DFT results

compound, system, method, remark, result
Ga-Zn-O in the amorphous phase (Ga:Zn at. ratio 2:1), "Zn atom (bonded to 4 O; 3.68 Å from the defect) at an O vacancy (charge 0; the missing O was bonded to 3 Ga; nearest metals Ga at 1.3 Å, Ga at 1.8 Å, Ga at 2.9 Å, Zn at 3.4 Å and Ga at 3.5 Å)", r²SCAN, "such values missed their lab check; a learned potential made the glass; includes a lasting rearrangement of the glass; the sign means little, as η is near 1", quadrupole coupling C_Q of ⁶⁷Zn 26.5 MHz; field-gradient asymmetry η 0.90
amorphous In-Zn oxide (In:Zn = 1:3), "Zn atom (bonded to 4 O; 3.49 Å from the defect) at an O vacancy (charge +2; the missing O was bonded to 2 In and 1 Zn; nearest metals In at 2.4 Å, In at 2.4 Å, Zn at 2.7 Å, Zn at 3.0 Å and Zn at 3.4 Å)", LAK on r2SCAN geometries, such values missed their lab check; a learned potential made the glass, quadrupole coupling C_Q of ⁶⁷Zn -22.3 MHz